First-principles data

Compound	Case	Method	Remark	Barrier height for the reverse reaction [eV]
dangling bond of Ge3≡Ge• type near the Ge(001)/Al2O3 interface	0.6 Å into the Ge from interface 2, the lower (001) face of Ge against Al2O3, total charge +1, reaction: Ge-H + H on an anion → bare Ge + H2	r2SCAN	one path at one site in one model; a doubtful saddle; no saddle lies above both ends; a lower spin state wasn't relaxed; not checked against measurements	0.00